Calculated properties

La₄Ag₃O₄S₄ (I4̄2m, No. 121) by r2SCAN meta-GGA -> bandwidth of hyperbolic dispersion 0.10 eV, mean imaginary dielectric constant ε₂ due to interband transitions at wavelengths of 800 to 2500 nm 2.1
LaCu6 (P21/c) by r2SCAN meta-GGA -> bandwidth of hyperbolic dispersion 0.00 eV, mean imaginary dielectric constant ε₂ due to interband transitions at wavelengths of 800 to 2500 nm 52
La5Ru2Ir (I4/mcm) by r2SCAN meta-GGA -> bandwidth of hyperbolic dispersion 0.00 eV, mean imaginary dielectric constant ε₂ due to interband transitions at wavelengths of 800 to 2500 nm 49
YMg₄Cu₂ (P4₂/mnm, No. 136) by r2SCAN meta-GGA -> bandwidth of hyperbolic dispersion 0.00 eV, mean imaginary dielectric constant ε₂ due to interband transitions at wavelengths of 800 to 2500 nm 44
Ag2Zn5 (R-3m) by r2SCAN meta-GGA -> bandwidth of hyperbolic dispersion 0.00 eV, mean imaginary dielectric constant ε₂ due to interband transitions at wavelengths of 800 to 2500 nm 28
Fe₂Ni₉Zn (P4/mmm, No. 123) by r2SCAN meta-GGA -> bandwidth of hyperbolic dispersion 0.00 eV, mean imaginary dielectric constant ε₂ due to interband transitions at wavelengths of 800 to 2500 nm 36
BaCa₂Ga₂ (I4/mmm, No. 139) by r2SCAN meta-GGA -> bandwidth of hyperbolic dispersion 0.00 eV, mean imaginary dielectric constant ε₂ due to interband transitions at wavelengths of 800 to 2500 nm 23
La₅MgZn₄ (P4/mmm, No. 123) by r2SCAN meta-GGA -> bandwidth of hyperbolic dispersion 0.00 eV, mean imaginary dielectric constant ε₂ due to interband transitions at wavelengths of 800 to 2500 nm 35
Mg4Pd5Cu (P4/mmm) by r2SCAN meta-GGA -> bandwidth of hyperbolic dispersion 0.00 eV, mean imaginary dielectric constant ε₂ due to interband transitions at wavelengths of 800 to 2500 nm 28
MgNiZn₄ (Pmma, No. 51) by r2SCAN meta-GGA -> bandwidth of hyperbolic dispersion 0.00 eV, mean imaginary dielectric constant ε₂ due to interband transitions at wavelengths of 800 to 2500 nm 49
MgCoZn₁₂ (C2/m, No. 12) by r2SCAN meta-GGA -> bandwidth of hyperbolic dispersion 0.00 eV, mean imaginary dielectric constant ε₂ due to interband transitions at wavelengths of 800 to 2500 nm 46
ThCd₃ (P6₃/mmc, No. 194) by r2SCAN meta-GGA -> bandwidth of hyperbolic dispersion 0.00 eV, mean imaginary dielectric constant ε₂ due to interband transitions at wavelengths of 800 to 2500 nm 45
Y₃Mg₃PtZn₂ (P6̄2m, No. 189) by r2SCAN meta-GGA -> bandwidth of hyperbolic dispersion 0.00 eV, mean imaginary dielectric constant ε₂ due to interband transitions at wavelengths of 800 to 2500 nm 33
BaAl (P6₃/mmc, No. 194) by r2SCAN+rVV10 -> bandwidth of hyperbolic dispersion 0.00 eV, mean imaginary dielectric constant ε₂ due to interband transitions at wavelengths of 800 to 2500 nm 21
Ca2YAu3 (Cmmm) by r2SCAN meta-GGA -> bandwidth of hyperbolic dispersion 0.00 eV, mean imaginary dielectric constant ε₂ due to interband transitions at wavelengths of 800 to 2500 nm 24
TiPd5Au6 (Cmmm) by r2SCAN meta-GGA -> bandwidth of hyperbolic dispersion 0.00 eV, mean imaginary dielectric constant ε₂ due to interband transitions at wavelengths of 800 to 2500 nm 54
Sc₂HfIr₃ (P4/mmm, No. 123) by r2SCAN meta-GGA -> bandwidth of hyperbolic dispersion 0.00 eV, mean imaginary dielectric constant ε₂ due to interband transitions at wavelengths of 800 to 2500 nm 31
Au₃GaSn₂ (I4/mmm, No. 139) by r2SCAN meta-GGA -> bandwidth of hyperbolic dispersion 0.00 eV, mean imaginary dielectric constant ε₂ due to interband transitions at wavelengths of 800 to 2500 nm 30
LaScRh₂Ga₂ (P3̄m1, No. 164) by r2SCAN meta-GGA -> bandwidth of hyperbolic dispersion 0.00 eV, mean imaginary dielectric constant ε₂ due to interband transitions at wavelengths of 800 to 2500 nm 33
Ca2La2PdPt2 (C2/m) by r2SCAN meta-GGA -> bandwidth of hyperbolic dispersion 0.00 eV, mean imaginary dielectric constant ε₂ due to interband transitions at wavelengths of 800 to 2500 nm 31
SrNi₂AsP (I4mm, No. 107) by r2SCAN meta-GGA -> bandwidth of hyperbolic dispersion 0.00 eV, mean imaginary dielectric constant ε₂ due to interband transitions at wavelengths of 800 to 2500 nm 24
Ca₃Pt₂In₃ (P6̄2m, No. 189) by r2SCAN meta-GGA -> bandwidth of hyperbolic dispersion 0.00 eV, mean imaginary dielectric constant ε₂ due to interband transitions at wavelengths of 800 to 2500 nm 37
HfZrCSe (P6̄m2, No. 187) by r2SCAN meta-GGA -> bandwidth of hyperbolic dispersion 0.00 eV, mean imaginary dielectric constant ε₂ due to interband transitions at wavelengths of 800 to 2500 nm 30
Y₈As₃PSe₄ (R3̄m, No. 166) by r2SCAN meta-GGA -> bandwidth of hyperbolic dispersion 0.00 eV, mean imaginary dielectric constant ε₂ due to interband transitions at wavelengths of 800 to 2500 nm 3.6
Sr₂Cu₄ZnGe₃ (P4̄m2, No. 115) by r2SCAN meta-GGA -> bandwidth of hyperbolic dispersion 0.00 eV, mean imaginary dielectric constant ε₂ due to interband transitions at wavelengths of 800 to 2500 nm 31
CdBiSb (C2/m, No. 12) by r2SCAN+rVV10 -> bandwidth of hyperbolic dispersion 0.00 eV, mean imaginary dielectric constant ε₂ due to interband transitions at wavelengths of 800 to 2500 nm 62
CaScAg₄ (Cmmm, No. 65) by r2SCAN meta-GGA -> bandwidth of hyperbolic dispersion 0.00 eV, mean imaginary dielectric constant ε₂ due to interband transitions at wavelengths of 800 to 2500 nm 19
SrPd₃In₂ (P6₃/mmc, No. 194) by r2SCAN meta-GGA -> bandwidth of hyperbolic dispersion 0.00 eV, mean imaginary dielectric constant ε₂ due to interband transitions at wavelengths of 800 to 2500 nm 20
La₂NiPt₃Ga₄ (P4̄m2, No. 115) by r2SCAN meta-GGA -> bandwidth of hyperbolic dispersion 0.00 eV, mean imaginary dielectric constant ε₂ due to interband transitions at wavelengths of 800 to 2500 nm 38
Ca₂Rh₂In (C2/c, No. 15) by r2SCAN meta-GGA -> bandwidth of hyperbolic dispersion 0.00 eV, mean imaginary dielectric constant ε₂ due to interband transitions at wavelengths of 800 to 2500 nm 29
Hf3Pd4In2 (P-3m1) by r2SCAN meta-GGA -> bandwidth of hyperbolic dispersion 0.00 eV, mean imaginary dielectric constant ε₂ due to interband transitions at wavelengths of 800 to 2500 nm 47
YPd₈Cu₄ (I4/mmm, No. 139) by r2SCAN meta-GGA -> bandwidth of hyperbolic dispersion 0.00 eV, mean imaginary dielectric constant ε₂ due to interband transitions at wavelengths of 800 to 2500 nm 39